We ran optB88-vdW//rev-vdW-DF2 on the reaction NH3* + I* → NH2* + HI* on Al/Cu-terminated θ-CuAl2(101) (remark: not checked against measurements) and found that its ΔE_rxn (species adsorbed separately) is 1.29 eV.

We ran r²SCAN+rVV10//rev-vdW-DF2 on the reaction Al(CH3)2* + NiCl2* → Al(CH3)2Cl* + NiCl* on Al-terminated Ni2Al3(10-11) (remark: this method puts whole depositions too far uphill) and found that its ΔE_rxn (species adsorbed separately) is -0.01 eV.

When the reaction SiH3CH3* → SiH2CH3* + H* on Ru/Si-terminated CsCl-type RuSi(110) precovered with 3.1 PF3 per nm² (0.97 nm² cell) is calculated with RPBE//rev-vdW-DF2 (remark: not checked against measurements; it may split as it lands), the ΔE_rxn (species adsorbed separately) is -0.09 eV.

When HCHO* → HCO* + H* on Rh(111) precovered with 1.3 hfac nm⁻² (1.57 nm² cell, hfac: hexafluoroacetylacetonate) is calculated with r²SCAN+rVV10//rev-vdW-DF2 (remark: not checked against measurements; the slab's lower magnetic state isn't used), the ΔE_rxn (species adsorbed separately) is -0.51 eV.

When the reaction CH3C(CH2)N* → CH3C(CH)N* + H* on Ni/Si-terminated NiSi(010) (axes b < a < c) is calculated with RPBE//rev-vdW-DF2 (remark: not checked against measurements), the ΔE_rxn (species adsorbed separately) is 0.19 eV.

We ran r²SCAN+rVV10//rev-vdW-DF2 on the splitting of cyclo[CH(O)CHCH2CH2CHCH] into cyclohexa-1,3-diene and atomic oxygen on iridium (100) (all species adsorbed) (chd: 1,3-cyclohexadiene) (remark: not checked against measurements) and found that its ΔE_rxn (species adsorbed separately) is -0.40 eV.

When the reaction Ti(cyclo[CCHCHCHCHCH])(C6H6)* → Ti(C6H6)* + cyclo[CCHCHCHCHCH]* on Si-terminated TiSi(210) (axes b < c < a) is calculated with RPBE//rev-vdW-DF2 (remark: this method puts whole depositions too far uphill; an adsorbate's ring lies on the surface, and has nearly left its metal), the ΔE_rxn (species adsorbed separately) is -0.43 eV.

When SiH3CH3(ads) → CH3(ads) + SiH3(ads) on hexagonal MoSi2(10-11) (Si termination) is calculated with rev-vdW-DF2 (remark: not checked against measurements), the ΔE_rxn (species adsorbed separately) is -0.73 eV.

We ran optB88-vdW//rev-vdW-DF2 on dissociation of adsorbed Zn(C2H5)(acac) into adsorbed Zn(C2H5) and adsorbed acetylacetonate on the (111) surface of Pt (acac: acetylacetonate) (remark: this method puts whole depositions too far uphill; a bond is so stretched that an adsorbate may be little more than its pieces; a pose with a barely broken bond is lower) and found that its ΔE_rxn (species adsorbed separately) is 0.51 eV.

We ran RPBE//rev-vdW-DF2 on ligand dissociation over Al-terminated NiAl(100) (*Ni(CH3CH(CH3)NC(CH3)NC(CH3)CH3) → *Ni + *CH3CH(CH3)NC(CH3)NC(CH3)CH3) (remark: this method puts whole depositions too far uphill) and found that its ΔE_rxn (species adsorbed separately) is -0.24 eV.

When the reaction Ru(Me-amd)(CO)2* → Ru(Me-amd)(CO)* + CO* on Al/Ru-terminated RuAl(110) (Me-amd: N,N'-dimethylacetamidinate) is calculated with r²SCAN+rVV10//rev-vdW-DF2 (remark: this method puts whole depositions too far uphill; the slab's lower magnetic state isn't used), the ΔE_rxn (species adsorbed separately) is -0.16 eV.

When the reaction Hf(NH)F3* → Hf(HF)NF2* on Hf/N-terminated HfN(100) is calculated with RPBE//rev-vdW-DF2 (remark: this method puts whole depositions too far uphill), the ΔE_rxn (species adsorbed separately) is 2.79 eV.

We ran RPBE//r²SCAN+rVV10 on the etch step (*Ge)(*GeF)GeF2 + Cl(g) → (*Ge)GeClF2 + *GeF• (Cl• breaking the Ge-Ge chain bond; once the site has reacted with 1 F2) on Ge(110) whose top-layer Ge atoms each carry one F (surface unit cell of 1.36 nm²) (remark: not checked against measurements; without the halogen atom's spin-orbit coupling) and found that its reaction energy with the separated reactants as the zero of energy is -1.31 eV.

When the reaction NH3* → NH2* + H* on Mo(321) precovered with 7.2 Cl per nm² (1.11 nm² cell) is calculated with r²SCAN+rVV10//rev-vdW-DF2 (remark: not checked against measurements), the ΔE_rxn (species adsorbed separately) is -0.83 eV.

We ran r²SCAN+rVV10//rev-vdW-DF2 on the reaction HCHO* → HCO* + H* on Ru(0001) precovered with 11.8 O per nm² (1.02 nm² cell) (remark: not checked against measurements) and found that its ΔE_rxn (species adsorbed separately) is -0.08 eV.

When the reaction Si-O + HBr → Si-Br + H-O of one molecule with one Si-O bond in FSG (SiOF) with 7 at.% F (modeled as Si36F8O68) (at one 1.59 Å bond picked as typical, with the attacked Si bonded to 1 F and 3 O, and the leaving O to 2 Si at an angle of 153° to the bond) is calculated with PBE0-D3(BJ) on r²SCAN+rVV10 geometries (remark: the same calculation in r2SCAN+rVV10 missed its lab check on reaction energies; the glass is a bond-switching model; the attacked bond doesn't fully break), the energy change on reaction, starting from the free gas and the gas-free glass (negative when favoured) is 1.18 eV.

When the reaction W-O + H2S → W-SH + H-O of one molecule with one W-O bond in amorphous WO3 (lowest found in a search over such bonds) is calculated with PBE0-D3(BJ) on r²SCAN+rVV10 geometries (remark: the same calculation in r2SCAN+rVV10 missed its lab check on reaction energies; a learned potential made the glass; its cells are open ones, with large voids; the search is unsure in glasses with a metal; the attacked bond doesn't fully break), the energy change on reaction, starting from the free gas and the gas-free glass (negative when favoured) is -1.14 eV.

When the reaction O-H* + Mn(EtCp)2 → O-Mn(EtCp)* + EtCpH (first ligand exchange) on hydroxylated monoclinic HfO2(-111), with 2.3 terminal OH and 2.3 bridging OH per nm² (1.31 nm² cell) is calculated with ωB97M-V//r²SCAN+rVV10 (remark: not checked against measurements; the gas's spin state is unsure), the E_rxn (separated products vs. separated reactants) is -1.11 eV, the energy of reaction from isolated reactants to isolated products, at the best site identified is -1.28 eV and the reaction energy excluding product desorption (separated reactants to adsorbed products) is -1.67 eV.

When the ligand transfer O* + CCl4 → O-CCl3* + Cl*, which hands Cl to a top Ga atom (originally bonded to 3 O) on bare (010) surface of β-Ga2O3 (surface unit cell of 1.37 nm²) is calculated with HSE06-D3(BJ)//r²SCAN+rVV10 (remark: not checked against measurements; includes a rearrangement of the surface; the surface is metastable, as it has a lower form), the reaction energy with the separated reactants as the zero of energy is -3.12 eV.

We ran rev-vdW-DF2 on the reaction CNC(CH3)NC* + O* → CNC(CH2)NC* + OH* on Ni(111) (remark: not checked against measurements) and found that its ΔE_rxn (species adsorbed separately) is 0.86 eV.

We ran RPBE//rev-vdW-DF2 on the elementary step HCl* → Cl* + H* on the Si-terminated NiSi2(111) surface bearing 9.5 pre-adsorbed Cl per nm² (1.15 nm² surface supercell) (remark: not checked against measurements; the surface itself rearranges) and found that its ΔE_rxn (species adsorbed separately) is 0.60 eV.

We ran rev-vdW-DF2 on r²SCAN+rVV10 geometries on the reaction Ta-N + HCl → Ta-Cl + H-N of one molecule with one Ta-N bond in amorphous phase of Ta3N5 (single 1.89 Å bond picked for low TS energy, attacked Ta 5-fold coordinated by N, leaving N 3-fold coordinated by Ta with its other bonds at 93° and 172° to this one) (remark: the same calculation in r2SCAN+rVV10 missed its lab check on reaction energies; a learned potential made the glass; other bonds change too; the search is unsure in glasses with a metal; the molecule splits at another bond first; the attacked bond doesn't fully break) and found that its energy change on reaction, starting from the free gas and the gas-free glass (negative when favoured) is 0.11 eV.

We ran RPBE//rev-vdW-DF2 on SiH2I2* → SiHI2* + H* on the Ni-terminated (100) surface of δ-Ni2Si (b < a < c setting) with 5.7 CO/nm² preadsorbed (1.05 nm² surface supercell) (remark: not checked against measurements; the layer rearranges into a higher form than its reference, and a lower one may exist; it may split as it lands) and found that its ΔE_rxn (species adsorbed separately) is -0.16 eV.

When the etch step *InCl + HCl(g) → *InCl-Cl + H (on 1 P), where Cl is shared with In (HCl splitting its H-Cl bond; once the site has reacted with 1 HCl) on clean InP(110) surface (surface unit cell of 1.47 nm²) is calculated with HSE06-D3(BJ)//r²SCAN+rVV10 (remark: not checked against measurements; the product is barely a minimum), the reaction energy with the separated reactants as the zero of energy is -0.63 eV.